Within HSE, triclinic FeMg₇O₁₆V₈ (#2) is found to have a calculated VBM–CBM gap of 3.0 eV.
Within r²SCAN, monoclinic Fe₈Ge₃Mn₄Si (#12) (remark: the magnetic order is undecided) is found to have a total magnetic moment per atom of 0.0 μB/atom.
rhombohedral MgTe₄Y₂ (#166) was studied in the study of doping limits (r²SCAN+rVV10, against HSE06's band edges), where its p-type pinning energy relative to the VBM equals 0.66 eV, its n-type doping limit below the conduction band minimum equals 0.43 eV and its higher of the two doping limits, each measured into the gap from its band edge equals 0.66 eV.
Within r²SCAN+U, triclinic F₈Li₂Mn₃ (#2) is found to have a B0 of 68 GPa.
orthorhombic Mg₂S₂SeZn (#36) (against: ZnSe) was studied in G0W0 from r²SCAN, where its calculated G₀W₀ gap equals 4.62 eV.
rhombohedral Hf₃N₄Ti (#166) was studied in r²SCAN, where its ρ equals 11.97 g cm⁻³, its decomposition energy (negative if stable) equals 43 meV per atom, its cohesive energy (E_coh) equals 7.29 eV atom⁻¹ and its Fermi-level density of states equals 0.32 per eV per atom.
tetragonal Ba₃Ho₂O₆ (#139) was studied in r²SCAN, where its atomic volume equals 18 A^3/atom.
Ru5Rh (Cm) was studied in r²SCAN, where its shear elastic modulus equals 191 GPa and its Young modulus equals 480 GPa.
Within evGW0 from r²SCAN, chalcopyrite GeSb₂Zn is found to have a smallest direct gap from eigenvalue self-consistent GW0 of 0.76 eV.
Within r²SCAN, ZnSnAsP (Cc) (remark: no self-trapped carrier was found) is found to have a self-trapping energy of the hole polaron of 0.00 eV.
monoclinic MoO₅Ta (#15) was studied in r²SCAN, where its shear elastic modulus equals 94 GPa and its Young modulus equals 246 GPa.
H in an interstitial position (Hᵢ) in monoclinic CdCu₂SSe₃Sn (#8) was studied in r²SCAN, against HSE06's band edges, where its defect formation energy of interstitial hydrogen in the +1 charge state for EF at the top of the valence band equals 0.93 eV.
orthorhombic AgHoSe₂ (#19) was studied in r²SCAN+rVV10, where its B0 equals 61 GPa.
Within r²SCAN+rVV10, the (010) surface of Ca5Sb2Te2 (Cmce) is found to have a surface energy σ of 0.7 J/m².
Within r²SCAN, the (100) surface plane of bilayer ruthenate Ca₃Ru₂O₇ is found to have a H adsorption energy (r2SCAN) of -0.428 eV, an E_ads of CO (r2SCAN) of -0.72 eV and an atomic hydrogen adsorption energy minus CO adsorption energy from the r²SCAN meta-GGA of 0.29 eV.
YTc4P2 (Cmmm) was studied in r²SCAN, where its total magnetic moment per atom equals 0.0 μB/atom.
The (10-3) surface plane of monoclinic Sb₃Se₆Te (#11) was studied in r²SCAN+rVV10 (remark: perhaps lowered by a distortion), where its surface energy σ equals 0.2 J/m².
Within SCAN, Li3Sc(BO3)2 (P21/c) is found to have a total magnetic moment per atom of 0.0 μB/atom.
Within r²SCAN+rVV10, cubic Ga₃LaRu (#221) is found to have an E_form of -0.6 eV atom⁻¹.
cubic Mg₃Te₄Zn (#215) was studied in r²SCAN, where its B0 equals 40 GPa.
tetragonal In₂Ni₉Tb (#127) was studied in r²SCAN (remark: 4f moments left out), where its maximum on-site magnetic moment equals 0.65 μB, its magnetisation μ0M equals 0.00 T, its abs((N_↑ − N_↓)/(N_↑ + N_↓)) at EF equals 0.00 % and its energy advantage of parallel spin alignment over the best alternative arrangement equals -9 meV per magnetic atom.
Within r²SCAN+rVV10, BaZnVF7 (P21/c) is found to have a shear elastic modulus of 32 GPa and a Young modulus of 83 GPa.
Within HSE06+D3, orthorhombic AlCuHg₂Se₄ (#31) is found to have a calculated VBM–CBM gap of 1.0 eV.
Within the study of a defect (r²SCAN+rVV10, against HSE06's band edges), a Sn substitutional on Te (SnTe) in tetragonal AgAlCd₂Te₄ (#121) is found to have a defect formation energy E_f (EF at midgap, most favorable chemical potentials) of 2.55 eV.